Computed values

tetragonal Ag$_4$Au$_4$Sb (#139) by r²SCAN → interband part of Im ε(ω) at a photon energy of 0.5 eV 88, interband part of Im ε(ω) at a photon energy of 0.75 eV 54, interband part of Im ε(ω) at a photon energy of 1 eV 41, interband part of Im ε(ω) at a photon energy of 1.25 eV 34, interband part of Im ε(ω) at a photon energy of 1.5 eV 27, interband part of Im ε(ω) at a photon energy of 2 eV 16
Zr2TiAuC (P4/mmm) by r²SCAN → interband part of Im ε(ω) at a photon energy of 0.5 eV 19, interband part of Im ε(ω) at a photon energy of 0.75 eV 16, interband part of Im ε(ω) at a photon energy of 1 eV 19, interband part of Im ε(ω) at a photon energy of 1.25 eV 20, interband part of Im ε(ω) at a photon energy of 1.5 eV 22, interband part of Im ε(ω) at a photon energy of 2 eV 18
tetragonal GaNi$_6$V (#123) by r²SCAN → interband part of Im ε(ω) at a photon energy of 0.5 eV 33, interband part of Im ε(ω) at a photon energy of 0.75 eV 85, interband part of Im ε(ω) at a photon energy of 1 eV 62, interband part of Im ε(ω) at a photon energy of 1.25 eV 64, interband part of Im ε(ω) at a photon energy of 1.5 eV 73, interband part of Im ε(ω) at a photon energy of 2 eV 35
hexagonal Al$_3$Hf$_2$Ni (#194) by r²SCAN → interband part of Im ε(ω) at a photon energy of 0.5 eV 55, interband part of Im ε(ω) at a photon energy of 0.75 eV 47, interband part of Im ε(ω) at a photon energy of 1 eV 29, interband part of Im ε(ω) at a photon energy of 1.25 eV 24, interband part of Im ε(ω) at a photon energy of 1.5 eV 18, interband part of Im ε(ω) at a photon energy of 2 eV 21
trigonal Ca$_2$GePd$_6$ (#164) by r²SCAN → interband part of Im ε(ω) at a photon energy of 3 eV 11, interband part of Im ε(ω) at a photon energy of 5 eV 5.2
monoclinic La$_8$PtSn$_2$ (#12) by r²SCAN → interband part of Im ε(ω) at a photon energy of 3 eV 12, interband part of Im ε(ω) at a photon energy of 5 eV 6.0
cubic Zn$_{23}$Zr$_6$ (#225) by r²SCAN → interband part of Im ε(ω) at a photon energy of 3 eV 15, interband part of Im ε(ω) at a photon energy of 5 eV 8.7
SrPd2Sn (R-3m) by r²SCAN → interband part of Im ε(ω) at a photon energy of 3 eV 5.2, interband part of Im ε(ω) at a photon energy of 5 eV 4.9
hexagonal Au$_2$LaNi$_3$ (#191) by r²SCAN → interband part of Im ε(ω) at a photon energy of 3 eV 12, interband part of Im ε(ω) at a photon energy of 5 eV 5.6
tetragonal PtWZr$_2$ (#123) by r²SCAN → interband part of Im ε(ω) at a photon energy of 3 eV 14, interband part of Im ε(ω) at a photon energy of 5 eV 14
PtTeS (C2/m) by r2SCAN+rVV10 → interband part of Im ε(ω) at a photon energy of 3 eV 16, interband part of Im ε(ω) at a photon energy of 5 eV 7.2
YAuSnTe3 (Cmcm) by r2SCAN+rVV10 → interband part of Im ε(ω) at a photon energy of 0.5 eV 0.00, interband part of Im ε(ω) at a photon energy of 0.75 eV 0.01, interband part of Im ε(ω) at a photon energy of 1 eV 1.3, interband part of Im ε(ω) at a photon energy of 1.25 eV 5.4, interband part of Im ε(ω) at a photon energy of 1.5 eV 11, interband part of Im ε(ω) at a photon energy of 2 eV 20